[r2SCAN] wurtzite beryllium monoxide: a = 2.693 Å, lattice parameter c = 4.374 Å; vs observed: a = 2.68, c = 4.35 Å (room temperature or extrapolated to static limit)
[PBEsol] Sc/Cl co-substituted anatase TiO₂ with 1 Sc on the Ti sublattice and 1 Cl on the O sublattice per 8 f.u., minimum-energy configuration among those examined, symmetry P1, at zero applied stress, ideal anatase axes ordered a ≤ b (remark: not checked against measurements; functionals give different space groups): a = 3.806 Å, length of lattice vector b = 3.891 Å, lattice parameter c = 9.659 Å, formula-unit volume = 35.75 Å³, largest absolute difference between a cell angle and 90° = 0.8 deg
[HSE06] Gd,F-codoped polar orthorhombic ZrO₂ (Pca2₁) with Gd on 12.5% of cation sites and F on 6.25% of anion sites, zero external stress, random alloy modelled by one Zr₂₈Gd₄O₆₀F₄ SQS (remark: not checked against measurements): lattice constant a = 5.310 Å, unit-cell dimension along the b axis = 5.110 Å, lattice constant c = 5.152 Å
[r2SCAN+rVV10] Pca21-phase HfO₂ with Ce on 12.5% of cation sites, the Ce dopants taking adjacent cation planes normal to the polar phase's c axis in succession, relaxed lattice, Hf₂₈Ce₄O₆₄ simulation cell: lattice constant a = 5.270 Å, unit-cell dimension along the b axis = 5.077 Å, lattice constant c = 5.102 Å
[r2SCAN] orthorhombic cobalt diantimonide, axis convention c < a < b: a = 5.573 Å, length of lattice vector b = 6.384 Å, lattice parameter c = 3.391 Å
[r2SCAN] half-Heusler MgPtSb (F-43m): a = 6.2919 Å; vs observed: a = 6.263 Å (filled zincblende type)
[LDA] Hf₀.₅Zr₀.₅O₂ (polar orthorhombic, Pca2_1) co-doped with Gd on 6.25% and Si on 3.12% of cation sites, with charge-compensating vacancies on 1.56% of the O sublattice, zero external stress, random alloy modelled by one Zr₁₅Hf₁₄Gd₂SiO₆₃ SQS (remark: not checked against measurements): lattice constant a = 5.202 Å, unit-cell dimension along the b axis = 5.017 Å, lattice constant c = 5.041 Å
[r2SCAN+rVV10] anatase-phase TiO₂ in which hafnium replaces 1 of the titanium atoms in 16 formula units, equilibrium P4̄m2 lattice, parent anatase cell axes ordered so that a ≤ b (remark: not checked against measurements): a = 3.788 Å, length of lattice vector b = 3.788 Å, lattice parameter c = 9.601 Å, formula-unit volume = 34.44 Å³
[PBEsol] zinc blende GaN co-doped with 4.17% Zn and 4.17% Zr on the cation sites, zero external stress, random alloy modelled by one Ga₄₄Zn₂Zr₂N₄₈ SQS (remark: not checked against measurements): lattice constant a = 4.522 Å
[RPBE] hexagonal vanadium diboride: a = 3.012 Å, lattice parameter c = 3.048 Å; vs observed: a = 3.006, c = 3.056 Å
[r2SCAN+rVV10] rutile TiO2 with 2 Al for Ti and 1 O vacancy in 8 formula units, lowest arrangement found, stress-free, space group Cm, the ideal rutile cell's axes a ≤ b (remark: not checked against measurements; a lower form of the rutile cell exists): a = 4.534 Å, length of lattice vector b = 4.534 Å, lattice parameter c = 2.954 Å, formula-unit volume = 30.35 Å³, largest absolute difference between a cell angle and 90° = 1.7 deg
[PBEsol] layered hexagonal (held flat) AlN with Ca on 16.7% of the cation sites and V on 8.33% of the cation sites, stress-free, one quasi-random Al36Ca8V4N48 cell (remark: not checked against measurements): lattice constant a = 3.417 Å, lattice constant c = 4.276 Å